crystal	space group	case	method	remark	result
free-standing Hf₀.₅Zr₀.₅O₂ slab (parent phase: polar orthorhombic Pca21, orientation: (001), cation layers: 6)	-	alternating hafnium and zirconium planes, polar c axis, 2 HCl taken up for every 26 Å² of each face, faces designated by the polarization as cut	r²SCAN+rVV10	not checked against measurements; the film left that phase as it relaxed, and what it became depends on the search	mean bond length of Cl bound to 1 cation (at the polarization's positive face) 2.40 Å; mean Bader charge of Cl bound to 1 cation (at the polarization's positive face) -0.63 e; mean bond length of O bound to 4 cations (at the polarization's positive face) 2.17 Å; mean Bader charge of O bound to 4 cations (at the polarization's positive face) -1.34 e; mean bond length of OH bound to 2 cations (at the polarization's positive face) 2.17 Å; mean Bader charge of OH bound to 2 cations (at the polarization's positive face) -0.67 e
Co	Fm-3m	N migration by the interstitial mechanism, ferromagnetic, at the highest saddle for diffusion in three dimensions, N next to 4 Co	RPBE	rough, from a coarse k-mesh	relaxation volume 7.8 Å³
amorphous mixed oxide of indium, gallium and zinc in the atomic proportions 1:3:2	-	O atom (neighbours Ga at 1.85 Å (which has 4 O), Zn at 1.90 Å (4 O), Ga at 2.09 Å (5 O); 3.48 Å from the defect) at an O vacancy (charge +2; the missing O was bonded to 3 Ga; nearest metals Ga at 1.7 Å, Ga at 1.9 Å, Zn at 3.1 Å, Zn at 3.3 Å and Ga at 3.4 Å), 1 eV line broadening, absolute energy scale set by the measured peak of ZnO	LAK with a full core hole on r²SCAN geometries	such values missed their lab check; a learned potential made the glass; includes a lasting rearrangement of the glass	onset of the O K-edge absorption (where the cross-section reaches 0.25 Mb) 531.92 eV; centroid of the O K-edge absorption (over 528 to 548 eV) 538.62 eV; peak energy of the O K-edge absorption (1st of 4 peaks) 533.8 eV; peak energy of the O K-edge absorption (2nd of 4 peaks) 535.9 eV; peak energy of the O K-edge absorption (3rd of 4 peaks) 537.3 eV; peak energy of the O K-edge absorption (4th of 4 peaks) 542.8 eV
a-InGaZnO₄ at a low density of 5.53 g/cm³	-	Zn atom (bonded to 4 O; 3.61 Å from the defect) at interstitial H (charge +1; as a hydroxyl; nearest metals In at 2.6 Å, In at 2.6 Å, In at 2.7 Å, Ga at 2.8 Å and Ga at 2.8 Å)	LAK on r²SCAN geometries	such values missed their lab check; a learned potential made the glass; includes a lasting rearrangement of the glass	quadrupole coupling C_Q of ⁶⁷Zn 32.3 MHz
aqueous cleavage of the B-O bond of B(OH)2-OSi(OH)3 (a cluster model of borosilicate glass) by acetic acid	-	associative pathway, 3 additional explicit waters, etchant concentration 1 mol/L	ωB97M-V/SMD//B3LYP-D4	this method missed its lab check	Gibbs energy barrier at 25 °C (largest rise from the reactants or any minimum reached first) 61.1 kJ/mol; log10 of the Eyring rate per bond in s⁻¹ (25 °C, 1 mol/L of etchant) 2.1; log10 of the second-order Eyring rate constant per bond in L mol⁻¹ s⁻¹ (25 °C, dilute limit) 2.1
solid Lu(C2H12B2N)3(thf) (C2H12B2N has SMILES [BH3-][N+]([BH3-])(C)C)	-	molecular solid, P21/c, 4 f.u. per primitive cell	r²SCAN+rVV10//rev-vdW-DF2	the same calculation in rev-vdW-DF2 missed its lab check on differences between like compounds	static sublimation energy (no vibrations) 154.1 kJ/mol; sublimation enthalpy at 298 K (estimated as the static energy minus 2RT) 149.1 kJ/mol
gas-phase dissociative ionization e⁻ + Rh(cod) → Rh⁺ + cod + 2 e⁻	-	cod: 1,5-cyclooctadiene	PBE0-D3(BJ)//ωB97X-D3(BJ)	not checked against measurements; an atom's spin-orbit lowering may be too small	thermochemical threshold energy at 0 K 10.35 eV
aq. reaction producing GeF₂(OH)₂ + SiH₄ from HF + GeF(OH)₂(SiH₃)	-	1 molar in pure water, molecules treated as undissociated, explicit solvent omitted	PBE0-D3(BJ)/SMD//B3LYP-D4	checked against only a few measurements; the continuum hydrates HF too weakly	Gibbs energy of reaction at 25 °C -22.2 kJ/mol
bare α-Al2O3(0001)	-	surface O atom (bonded to 2 Al, and to Si of the adsorbate; 0.3 Å above the adsorbate-free surface's top heavy atom) beside reacted SiH3(NEt2) (split into C4H12NSi (on Al and O) and H (on Al)), coverage 0.73 per nm²	PBEsol ΔSCF on r²SCAN+rVV10 geometries	its lab check passed, but had no case like this; other products may be lower	core-level O 1s binding energy (from the vacuum level of the adsorbate-free surface, calibrated to one measured line) 536.95 eV; core-level O 1s binding-energy shift (relative to the substrate's own line) 1.48 eV
atomic C adsorbed on Ni/Si-terminated NiSi(010) (axes b < a < c)	-	-	r²SCAN+rVV10//rev-vdW-DF2	the same calculation in rev-vdW-DF2 missed its lab check	formation energy (against CH4(g) and H2(g)) 1.84 eV
Cl-covered monoclinic HfO₂(-111), 9.2 Cl atoms/nm²	-	top Hf atom (originally bonded to 4 O and 3 Cl) carrying 2 dmae (the surface has 2 Cl fewer; dmae = 2-dimethylaminoethoxide), periodic surface cell, 1.31 nm² in area	r²SCAN+rVV10	includes the strain of a crowded layer	Bader charge of the Hf atom 2.59 e; total Bader charge of the ligands -1.14 e; outward displacement of the Hf atom 2.73 Å; length of the Hf atom's shortest bond to the surface 2.09 Å; number of the Hf atom's remaining bonds to the surface 2
gaseous Al(SiMe3)Cl	-	name: chloro(trimethylsilyl)aluminium	ωB97M-V without VV10//ωB97X-D3(BJ)	-	dipole moment 2.61 D
reaction Y(NH₂)₂⁺(g) → Y(NH₂)⁺(g) + NH₂(g)	-	-	ωB97M-V//ωB97X-D3(BJ)	not checked against measurements	dissociation energy at 0 K 4.25 eV
amorphous In-Ga-Zn oxide (In:Ga:Zn = 1:3:6)	-	O atom (bonded to 1 Ga and 3 Zn; 3.16 Å from the defect) at an O vacancy holding one H (charge +1; as H on metal; the missing O was bonded to 1 Ga and 3 Zn; nearest metals Zn at 1.8 Å, Zn at 1.9 Å, Zn at 2.3 Å, Ga at 2.8 Å and Zn at 3.3 Å)	LAK on r²SCAN geometries	such values missed their lab check; a learned potential made the glass	quadrupole coupling C_Q of ¹⁷O 3.29 MHz
wurtzite AlN with Zn on 8.33% of the cation sites and Ge on 8.33% of the cation sites	-	stress-free, one quasi-random Al40Zn4Ge4N48 cell	LDA	-	static permittivity perpendicular to c (at fixed strain) 8.51; static permittivity along c (at fixed strain) 10.00
bare NiAl (110) substrate	-	surface Ni atom (bonded to 6 Al and 4 Ni, and to W of the adsorbate; 0.2 Å below the adsorbate-free surface's top heavy atom) beside reacted WF6 (split into F5W (on Al and Ni) and F (on Al)), θ = 1.08 nm⁻²	r²SCAN on r²SCAN+rVV10 geometries	other products may be lower	Bader charge of Ni (ground state) -1.73 e; Bader charge of Ni (with the core hole, counting its charge) -1.08 e
bare WC(0001), ending in W	-	reaction MoCl5 → MoCl4* + Cl*, 0.88 nm² slab cell, gas phase at 10 Pa	transition-state theory on r²SCAN+rVV10	this method missed its lab check on sticking probabilities; a lower, reacted state exists; an upper limit; no saddle was found	log10 of the reaction probability per collision (250 °C) 0.0
individual Mo adatom on a one-atom-thick Ru overlayer lattice-matched to its Mo(110) substrate	-	-	PBEsol	not checked against measurements; the added element's arrangement is assumed	hopping diffusion barrier in the easiest direction 0.640 eV; barrier for exchange with a surface atom 0.665 eV
[AuBr₂(H₂O)₂]+ in water	-	sq. planar, 2S + 1 = 1	B3LYP-D4/C-PCM with no outer waters	-	bond length from Au to Br 2.411 Å; bond length from Au to water 2.120 Å
Cu	Fm-3m, #225	substitutional Ar impurity	r²SCAN + defect scattering theory	-	residual resistivity in the dilute limit 6.83 μΩ cm per at.%
free-standing ZrO₂ slab (parent phase: polar orthorhombic Pca21, orientation: (001), cation layers: 6)	-	polar axis c, with 1 × (O²⁻ added on the positive face and O²⁻ taken off on the negative face) per 27 Å² cell, faces named by its polarization as cut	r²SCAN+rVV10	not checked against measurements; the film left that phase as it relaxed, and what it became depends on the search	spacing between cation layers 1 and 2 (counted from the polarization's positive face) 2.634 Å; spacing between cation layers 2 and 3 (counted from the polarization's positive face) 2.629 Å; spacing between cation layers 3 and 4 (counted from the polarization's positive face) 2.631 Å; spacing between cation layers 4 and 5 (counted from the polarization's positive face) 2.642 Å; spacing between cation layers 5 and 6 (counted from the polarization's positive face) 2.657 Å
V₂N	P-31m, #162	Co-for-vanadium substitution	optB86b-vdW on r²SCAN geometries	-	magnetic moment of Co 0.0 μB
α-In2Se3-type monolayer of Ga2S3 in its polar form	-	the polar form is taken with its fourfold metal below and sixfold above, doped by two symmetric gates, carriers at 300 K, atoms held fixed	PBEsol with spin-orbit coupling	not checked against measurements; rough if the carriers fill a light pocket	Fermi level minus the valence band maximum with 10×10¹³ holes per cm² -52 meV; Fermi level minus the valence band maximum with 3×10¹³ holes per cm² 4 meV; Fermi level minus the valence band maximum with 1×10¹³ holes per cm² 39 meV; Fermi level minus the conduction band minimum with 1×10¹³ electrons per cm² -6 meV; Fermi level minus the conduction band minimum with 3×10¹³ electrons per cm² 48 meV
alpha-Si3N4	P31c	interstitial O	G₀W₀@r²SCAN + r²SCAN relaxation energies	a lower state may be missing; the host's gap may be too narrow; not converged with the cell's size; not checked against measurements	transition level above valence band (+1/0) 1.19 eV; transition level above valence band (0/-2) 2.97 eV
clean W(110)	-	reaction MoCp2H2 → MoH(C5H5)2* + H* (MoCp2H2 = bis(cyclopentadienyl)dihydridomolybdenum) at a full inhibitor layer of aniline (bound by aniline → C6H6N* + ½ H2; 2.0 per nm²), 1.48 nm² slab cell, gas phase at 10 Pa	transition-state theory on r²SCAN+rVV10	not checked against measurements; a spectator ligand has slipped on or left its metal; assumes that the H is carried off; from a constrained structure, not a true saddle; with estimated vibrations	log10 of the net rate per site in s⁻¹, ignoring competing reactions (150 °C) -2.0; log10 of the net rate per site in s⁻¹, ignoring competing reactions (250 °C) 0.8; log10 of the net rate per site in s⁻¹, ignoring competing reactions (350 °C) 1.1
Cu₂O(100) with a bridging OH density of 5.6 nm⁻², as a model of the native oxide on Cu	-	reaction O-H* + AlMe2(OiPr) → O-AlMe(OiPr)* + CH4 (AlMe2(OiPr) = isopropoxodimethylaluminium), 1.43 nm² slab cell, gas phase at 10 Pa	transition-state theory on HSE06-D3(BJ)//r²SCAN+rVV10	r2SCAN+rVV10 missed its lab check on sticking probabilities; includes a rearrangement of the surface; with estimated vibrations	log10 of the net rate per site in s⁻¹, ignoring competing reactions (150 °C) 4.4; log10 of the net rate per site in s⁻¹, ignoring competing reactions (250 °C) 4.3; log10 of the net rate per site in s⁻¹, ignoring competing reactions (350 °C) 4.3; log10 of the net rate per site in s⁻¹, ignoring competing reactions (450 °C) 4.3
Cu_6 on clean InP(110)	-	most stable structure that is 3D or stands on the surface	r²SCAN+rVV10	may include a change of the surface itself; an atom lies within the surface	shortest Cu-Cu distance within the cluster 2.30 Å; shortest distance to a surface P atom 2.16 Å; net Bader charge on the cluster 0.50 e; net Hirshfeld spin moment on the cluster 0.0 μB; adhesion energy against the free cluster frozen in this shape (positive if bound) 9.90 eV
cleavage of the Si(OH)F-Si backbond by OH⁻ in water on an edge of the H-capped Si10 cage model of Si(100)	-	associative pathway, 3 additional explicit waters, etchant concentration 1 mol/L	LC-ωPBE-D3(BJ)/SMD//B3LYP-D4	this method missed its lab check	Gibbs energy of the product complex relative to the separated reactants (25 °C) -97.6 kJ/mol
amorphous gallium-zinc oxide (1:5 Ga:Zn)	-	O atom (bonded to 1 Ga and 2 Zn; 3.06 Å from the defect) at interstitial H (charge +1; as a hydroxyl; nearest metals Zn at 2.4 Å, Zn at 2.6 Å, Zn at 2.6 Å, Zn at 3.0 Å and Ga at 3.0 Å)	HSE06 on r²SCAN geometries	such values missed their lab check; a learned potential made the glass	quadrupole coupling C_Q of ¹⁷O -4.65 MHz
lone Re atom on free-standing graphene with a 4-vacancy cluster comprising one C site and its three adjacent sites	-	at its adsorption site	r²SCAN+rVV10	the spin state depends on the k-mesh	Hirshfeld moment of Re 2.16 μB; net spin moment 1 μB
the gas-phase ligand exchange IrF6 + TiCl4 → IrClF5 + TiCl3F	-	-	ωB97M-V//ωB97X-D3(BJ)	not checked against measurements; strong spin-orbit coupling is left out	activation enthalpy at 298 K (from separated reactants, quartet path) 66.7 kJ/mol
a-In-Ga-Zn-O (In:Ga:Zn = 4:1:1) containing an H_i defect	-	174-atom supercell, sample 7	r2SCAN	a learned potential made the glass; not checked against measurements; the RPA puts such levels lower in energy; corrected for the glass's own relaxation	transition level below conduction band (+1/-1, between each charge's most stable site, counting only the hydride at -1) -1.15 eV; transition level below conduction band (+1/-1, between each charge's most stable site) -0.89 eV